Computed values

Crystal & Symmetry & Case & Functional & Result \\
\hline
lanthanum lutetium aluminum oxide LaLuAl₂O₆ & P4/mmm & under 3 GPa pressure & hybrid DFT (HSE06) & change in volume -1.344 % \\
In₂Al₄As₃P₃ & P3m1 & ε_biax = -1.5% in the (0001) plane & optPBE-vdW & hole mass (harmonic mean over directions) 0.261 m_e \\
sodium cadmium indium selenide NaCd₂InSe₄ & I-42m & - & hybrid DFT (HSE06) & volume 30 Å³/atom \\
lithium niobium ruthenium germanide LiNbRuGe & F-43m & - & GAM & hole mass (harmonic mean over directions) 0.628 m_e; shear modulus (Hill average) 89.75 GPa; Young's modulus (Hill average) 227.5 GPa; elastic constant C11 236.5 GPa; elastic constant C12 126.1 GPa \\